| Crystal | Symmetry | Case | Functional | Remark | Result |
|---|---|---|---|---|---|
| Hf5InRu4 (110) surface | P4/mmm | 6.7 Å thick film | r2SCAN+SOC | doubtful: it includes the strain energy of another functional's geometry | surface energy γ 2.18 J/m² |
| N5Nb4 | I4/m | Sn substituting for Nb (Sn_{Nb}), 1 of 16 replaced | r²SCAN | - | a-axis lattice constant 6.916 angstrom; length of lattice vector c 4.283 angstrom; average distance from the impurity site to the 6 nearest atoms 2.160 angstrom; per-atom volume change ΔV/V0 1.155 % |
| GeO8SiSn2 | I-4m2 | - | HSE06 | - | volume 10.9 Å^3/atom |
| Sr2PdIn2 | C2/m | - | r²SCAN | - | volume 29.8 Å^3/atom |
| MnTeMoO6 | - | neutral Mo vacancy in a sheet, 36-atom cell | r²SCAN | - | total magnetization of the cell 20 μ_B; largest local spin magnetic moment μ_spin 4.259 μ_B |
| P2Si | - | S substituting for P (S_{P}) (site 2 of 4) in a sheet, 1 of 32 replaced | HSE06 | doubtful | workfunction 4.32 eV |
| MgRhZr | Pnma | Ir substituting for Rh (Ir_{Rh}), 1 of 8 replaced | r²SCAN | - | DOS within ~0.4 eV of EF 0.573 states/eV per atom |
| AgBC4N4 | P-43m | - | r²SCAN | doubtful | directionally averaged hole effective mass (harmonic mean) 4.626 m₀ |
| CuMgScZn | F-43m | - | LDA | doubtful: it includes the strain energy of another functional's geometry | ΔHf -0.26 eV/atom |
| In3NP2 (110) surface | Cmc2_1 | 3.8 Å thick film | HSE06 | - | theoretical bandgap energy 2.83 eV |
| Zr4NiGa | I422 | (100) surface, 10.0 Å film | LDA | doubtful: it includes the strain energy of another functional's geometry | surface energy γ 2.10 J/m² |
| L10 CoPt | P4/mmm | Ta substituting for Co (Ta_{Co}), 1 of 16 replaced | HSE06 | - | DOS within ~0.4 eV of EF 0.313 states/eV per atom; spin polarization around the Fermi energy -26.55 %; total magnetization of the cell 36.58 μ_B; largest local spin magnetic moment μ_spin 2.457 μ_B |
| AgCuS (100) surface | Pnma | 15.9 Å thick film | PBEsol | - | electron affinity χ 3.21 eV |
| RhSSb (001) surface | P2_13 | 6.0 Å thick film | HSE06 | - | mean nearest-neighbour distance 2.361 angstrom; z_max − z_min of the slab's atomic positions 4.446 angstrom; shortest interatomic distance 2.276 angstrom |
| AuGaSe2 | Cc | neutral Se vacancy (site 2 of 2), 32-atom cell, from the pure elements | PET-OMat-S+D3(BJ) (machine-learned potential) | - | defect formation enthalpy ΔHf 1.64 eV |
| Al3Cu2PdZr3 | P-62m | Au substituting for Cu (Au_{Cu}), 1 of 12 replaced | optPBE-vdW | - | DOS within ~0.4 eV of EF 0.578 states/eV per atom |
| AgGa2Se4 | I-4 | Zn substituting for Ga (Zn_{Ga}) (site 2 of 2), 1 of 10 replaced | LDA | doubtful: it includes the strain energy of another functional's geometry | substitution energy E_sub 0.84 eV |
| LaMnP2Ru (100) surface | I-4m2 | 8.0 Å thick film | r²SCAN | doubtful | workfunction 3.67 eV |
| O4SeSr | P2_1/c | Ba substituting for Sr (Ba_{Sr}), 1 of 4 replaced | HSE06 | - | theoretical largest eigenvalue gap in the neighborhood of the Fermi level 6.057 eV; theoretical energy of the lowest unoccupied state relative to the highest occupied state 6.057 eV |
| ScY2Zn (110) surface | P4mm | 7.3 Å thick film | HSE06 | - | theoretical bandgap energy 0.00 eV |
| CaSb3 | C2/m | neutral Ca vacancy (V_{Ca}), 32-atom cell, Sb-rich growth conditions | r2SCAN+D3(BJ)-ATM | doubtful: it includes the strain energy of another functional's geometry | defect formation enthalpy ΔHf 1.22 eV |
| Cu2HgSiSSe3 | Cm | - | HISS | - | theoretical bandgap energy 1.56 eV |
| NiRuY2 (110) surface | P4/mmm | 11.9 Å thick film | HSE06 | doubtful | DOS within ~0.2 eV of EF 0.530 states/eV per atom |
| MnNi6Ta | P4/mmm | - | PBEsol | - | ΔHf -0.24 eV/atom |
| CsBH4 | F-43m | (001) surface, 3.6 Å film | HSE06 | - | z_max − z_min of the slab's atomic positions 1.435 angstrom; shortest interatomic distance 1.231 angstrom |
| Mg2NbPd3 | P4/mmm | - | PET-MAD-S 1.6 (machine-learned potential) | - | frequency of the lowest Γ-point optical mode (negative values denote imaginary frequencies) 80.18 cm⁻¹ |
| CsKTi2O12I2 | C2 | - | r2SCAN+rVV10 | doubtful: it includes the strain energy of another functional's geometry | mixing enthalpy with respect to P312 CsTiO6I and P312 KTiO6I 11.89 meV atom⁻¹ |
| CuS2Sr | Cmcm | - | r²SCAN | - | volume 23.1 Å^3/atom |
| BaSrGeO4 | P21/m | neutral O vacancy (site 3 of 3), 28-atom cell, from the pure elements | SevenNet-l3i5 (machine-learned potential) | - | defect formation enthalpy ΔHf 3.99 eV |
| hexagonal Si2W | P6_222 | Ru substituting for Si (Ru_{Si}), 16.7% Ru doping | HSE06 | - | theoretical energy of the lowest unoccupied state relative to the highest occupied state 0.000 eV |
| AgBa2Sr | R3m | neutral Sr vacancy (V_{Sr}), periodic cell with 28 atoms | HSEsol | - | DOS within ~0.4 eV of EF 1.049 states/eV per atom |
| CrAl4 | I4/m | - | PBEsol | - | transverse elastic wave velocity in the polycrystal 2.780 km/s; ΘD (elastic) 385.7 K |